{"compound": "AmAl3YbO7", "space_group": "Cmm2, no. 35", "method": "r2SCAN meta-GGA", "DOS at the Fermi level [per eV per atom]": 0.87}